Computed values

## TaSi2 (P6222), Sb impurity, chemical potentials bounded by the elemental phases or spontaneous vacancy formation, competing compounds not considered
RPBE on r2SCAN geometries results
remark: the same calculation in r2SCAN missed its lab check
activation energy for Si-vacancy-mediated diffusion at equilibrium under Ta-rich conditions, referenced to the most stable site: 1.65 eV
equilibrium activation energy for diffusion by the Si vacancy mechanism, relative to its most stable site (Si-rich limit): 2.32 eV

## TiSi (Pnma), Rh impurity, chemical potentials bounded by the elemental phases or spontaneous vacancy formation, competing compounds not considered
RPBE on r2SCAN geometries results
remark: the same calculation in r2SCAN missed its lab check; this route is in doubt
activation energy for Si-vacancy-mediated diffusion at equilibrium under Ti-rich conditions, referenced to the most stable site: 2.90 eV
equilibrium activation energy for diffusion by the Si vacancy mechanism, relative to its most stable site (Si-rich limit): 5.46 eV

## TiSi2 (Cmcm), La impurity, chemical potentials bounded by the elemental phases or spontaneous vacancy formation, competing compounds not considered
DFT-r2SCAN results
remark: this method missed its lab check
activation energy for Si-vacancy-mediated diffusion at equilibrium under Ti-rich conditions, referenced to the most stable site: -0.19 eV
equilibrium activation energy for diffusion by the Si vacancy mechanism, relative to its most stable site (Si-rich limit): 2.63 eV

## MoSi2 (I4/mmm), Sb impurity, chemical potentials bounded by the elemental phases or spontaneous vacancy formation, competing compounds not considered
RPBE on r2SCAN geometries results
remark: the same calculation in r2SCAN missed its lab check; may not be converged with the cell's size; this route is in doubt
activation energy for Si-vacancy-mediated diffusion at equilibrium under Mo-rich conditions, referenced to the most stable site: 1.46 eV
equilibrium activation energy for diffusion by the Si vacancy mechanism, relative to its most stable site (Si-rich limit): 2.15 eV

## WSi2 (I4/mmm), Cd impurity, chemical potentials bounded by the elemental phases or spontaneous vacancy formation, competing compounds not considered
RPBE on r2SCAN geometries results
remark: the same calculation in r2SCAN missed its lab check; may not be converged with the cell's size; this route is in doubt
activation energy for Si-vacancy-mediated diffusion at equilibrium under W-rich conditions, referenced to the most stable site: 2.12 eV
equilibrium activation energy for diffusion by the Si vacancy mechanism, relative to its most stable site (Si-rich limit): 2.58 eV

## RhSi (Pnma), La impurity, chemical potentials bounded by the elemental phases or spontaneous vacancy formation, competing compounds not considered
PBEsol on r2SCAN geometries results
remark: the same calculation in r2SCAN missed its lab check; may not be converged with the cell's size; this route is in doubt
activation energy for Si-vacancy-mediated diffusion at equilibrium under Rh-rich conditions, referenced to the most stable site: 1.76 eV
equilibrium activation energy for diffusion by the Si vacancy mechanism, relative to its most stable site (Si-rich limit): 4.98 eV

## NiSi2 (Fm-3m), Li impurity, chemical potentials bounded by the elemental phases or spontaneous vacancy formation, competing compounds not considered
optB86b-vdW on r2SCAN geometries results
remark: the same calculation in r2SCAN missed its lab check; may not be converged with the cell's size; this route is in doubt
activation energy for Si-vacancy-mediated diffusion at equilibrium under Ni-rich conditions, referenced to the most stable site: 1.58 eV
equilibrium activation energy for diffusion by the Si vacancy mechanism, relative to its most stable site (Si-rich limit): 2.07 eV

## CoSi2 (Fm-3m), Bi impurity, chemical potentials bounded by the elemental phases or spontaneous vacancy formation, competing compounds not considered
PBEsol on r2SCAN geometries results
remark: the same calculation in r2SCAN missed its lab check; this route is in doubt
activation energy for Si-vacancy-mediated diffusion at equilibrium under Co-rich conditions, referenced to the most stable site: 2.02 eV
equilibrium activation energy for diffusion by the Si vacancy mechanism, relative to its most stable site (Si-rich limit): 2.89 eV